Calculations on Hf on Al's site in θ-Al2O3 [C2/m] (charge 0, spin 1/2, on the Al site with 6 O at a mean 1.93 Å, about Cs symmetry, nucleus: O with 3 Al at 1.80 to 1.99 Å and 1 Hf at 2.25 Å, 2.25 Å from the atom with the most spin, mean of 2 alike) with DD-PBE0 on HSE06 geometries yield a ¹⁷O Fermi contact term of -11.9 MHz, an A_dip(¹⁷O) (A∥ = A_iso + 2A_dip) of -1.22 MHz, a nuclear quadrupole coupling constant of ¹⁷O of 1.38 MHz and a N↑ − N↓ in the atom's Voronoi cell of 0.018 electrons.
With DD-PBE0 on HSE06 geometries, we obtain for a Sc-on-Hf substitution in polar orthorhombic HfO₂ [Pca2₁, No. 29] (charge +1, spin 1, about C1 symmetry, nucleus: O with 1 Sc at 2.15 Å and 2 Hf at 2.23 to 2.25 Å, with the most spin, mean of 2 alike) (remark: a lower, rearranged state exists; the electron may be partly the host's own) a ¹⁷O Fermi contact term of -21.9 MHz, an A_dip(¹⁷O) (A∥ = A_iso + 2A_dip) of -59.3 MHz, a nuclear quadrupole coupling constant of ¹⁷O of -13.4 MHz and a N↑ − N↓ in the atom's Voronoi cell of 0.791 electrons.
With HSE06, we obtain for a Nb-on-Zr substitution next to an O monovacancy in monoclinic ZrO₂ [P2₁/c, No. 14] (charge -2, spin 1/2, on the O site with 4 Zr at a mean 2.21 Å, about C1 symmetry, nucleus: O with 2 Zr at 1.99 to 2.08 Å and 1 Nb at 2.32 Å, 2.32 Å from the atom with the most spin) a ¹⁷O Fermi contact term of -9.63 MHz, an A_dip(¹⁷O) (A∥ = A_iso + 2A_dip) of -1.14 MHz, a nuclear quadrupole coupling constant of ¹⁷O of -0.70 MHz, a η of 0.69, a N↑ − N↓ in the atom's Voronoi cell of 0.015 electrons and a site-projected net spin of s character (PAW sphere) of 0.001 electrons.
With PBEsol on HSE06 geometries, we obtain for a Te-on-O substitution in α-quartz SiO₂ [P3₂21, No. 154] (charge +1, spin 1/2, about C1 symmetry, nucleus: O with 2 Si at 1.62 to 1.63 Å, 3.13 Å from the atom with the most spin) a ¹⁷O Fermi contact term of -3.86 MHz, an A_dip(¹⁷O) (A∥ = A_iso + 2A_dip) of -3.17 MHz, a nuclear quadrupole coupling constant of ¹⁷O of -5.30 MHz and a N↑ − N↓ in the atom's Voronoi cell of 0.025 electrons.